## dinickel silicide in Pnma, unsupported 0.7-nm-thick nanosheet with (001) faces, made, 12 atomic layers, both faces Ni-terminated and cut 0.64 Å above the next Si layer, 300 K, current along [100]
r²SCAN results
remark: not checked against measurements
ballistic conductance divided by width (Gb/W): 6.06 G₀/nm
ballistic electrical conductance divided by cross-section area: 0.669 ×10¹⁵ S/m²
conductance per unit cross section relative to bulk in the ballistic limit: 0.984
(σ/τ)/(σ/τ)_bulk at equal constant τ: 0.931

## rhodium aluminide in Pm-3m, unsupported 0.63-nm-thick nanosheet with (110) faces, made, 3 atomic layers, with 8 Cl atoms/nm² adsorbed in an ordered layer on the top face, 300 K, current along [1-10]
r²SCAN results
remark: not checked against measurements; the adsorbed atoms are so close that they probably repel and overlap
Sharvin conductance per width GSh/W at a Fermi-level offset of -0.2 eV: 2.66 G₀/nm
Sharvin conductance per width GSh/W at a Fermi-level offset of -0.1 eV: 3.19 G₀/nm
Sharvin conductance per width GSh/W at a Fermi-level offset of +0.1 eV: 3.28 G₀/nm
Sharvin conductance per width GSh/W at a Fermi-level offset of +0.2 eV: 2.93 G₀/nm

## metallic rhodium in Fm-3m, unsupported 0.27-nm-thick nanosheet with (110) faces, made, 2 atomic layers, 300 K, current along [001]
PBEsol + non-self-consistent spin-orbit coupling on rescaled r2SCAN geometries results
remark: not checked against measurements
Sharvin conductance per width GSh/W at a Fermi-level offset of -0.2 eV: 4.34 G₀/nm
Sharvin conductance per width GSh/W at a Fermi-level offset of -0.1 eV: 4.25 G₀/nm
Sharvin conductance per width GSh/W at a Fermi-level offset of +0.1 eV: 5.37 G₀/nm
Sharvin conductance per width GSh/W at a Fermi-level offset of +0.2 eV: 5.98 G₀/nm

## CoSi2 in Fm-3m, free-standing 1.24 nm thick (100) film, 9 atomic layers, both faces Si-terminated, with 7.1 F atoms/nm² adsorbed in an ordered layer on the top face, 300 K, current along [001]
r²SCAN results
remark: not checked against measurements
Sharvin conductance per width GSh/W at a Fermi-level offset of -0.2 eV: 12.6 G₀/nm
Sharvin conductance per width GSh/W at a Fermi-level offset of -0.1 eV: 12.3 G₀/nm
Sharvin conductance per width GSh/W at a Fermi-level offset of +0.1 eV: 12.0 G₀/nm
Sharvin conductance per width GSh/W at a Fermi-level offset of +0.2 eV: 11.0 G₀/nm

## Al3Ti in I4/mmm, free-standing 1.07 nm thick (001) film, D022 structure, 5 atomic layers, both faces Al-terminated, 300 K, current along [010]
PBEsol on rescaled r2SCAN geometries results
remark: not checked against measurements
ballistic conductance divided by width (Gb/W): 5.77 G₀/nm
ballistic electrical conductance divided by cross-section area: 0.418 ×10¹⁵ S/m²
conductance per unit cross section relative to bulk in the ballistic limit: 0.761
(σ/τ)/(σ/τ)_bulk at equal constant τ: 0.558

## cobalt monosilicide in P213, unsupported 0.62-nm-thick nanosheet with (110) faces, made, 12 atomic layers, both faces Si-terminated and cut 0.58 Å above the next Co/Si layer, 300 K, current along [001]
r²SCAN results
remark: not checked against measurements; magnetic here, unlike the bulk, perhaps spuriously; functionals differ widely on its moments
Sharvin conductance per width GSh/W at a Fermi-level offset of -0.2 eV: 1.68 G₀/nm
Sharvin conductance per width GSh/W at a Fermi-level offset of -0.1 eV: 1.69 G₀/nm
Sharvin conductance per width GSh/W at a Fermi-level offset of +0.1 eV: 1.83 G₀/nm
Sharvin conductance per width GSh/W at a Fermi-level offset of +0.2 eV: 2.28 G₀/nm

## TiAl in P4/mmm, free-standing 0.61 nm thick (001) film, indices of the four-atom cell, 3 atomic layers, both faces Al-terminated, 300 K, current along [1-10]
PBEsol on rescaled r2SCAN geometries results
remark: not checked against measurements
Sharvin conductance per width GSh/W at a Fermi-level offset of -0.2 eV: 5.23 G₀/nm
Sharvin conductance per width GSh/W at a Fermi-level offset of -0.1 eV: 4.71 G₀/nm
Sharvin conductance per width GSh/W at a Fermi-level offset of +0.1 eV: 3.86 G₀/nm
Sharvin conductance per width GSh/W at a Fermi-level offset of +0.2 eV: 4.21 G₀/nm

## VSi2 in P6222, free-standing 0.35 nm thick (10-10) film, 5 atomic layers, both faces Si-terminated and cut 0.64 Å above the next Si layer, 300 K, current along [1-210]
r²SCAN results
remark: not checked against measurements; magnetic here, unlike the bulk, perhaps spuriously; functionals differ widely on its moments
ballistic conductance divided by width (Gb/W): 2.76 G₀/nm
ballistic electrical conductance divided by cross-section area: 0.612 ×10¹⁵ S/m²
conductance per unit cross section relative to bulk in the ballistic limit: 1.50
(σ/τ)/(σ/τ)_bulk at equal constant τ: 3.64
G↑/(G↑ + G↓) in the ballistic limit (↑ = majority spin): 50 %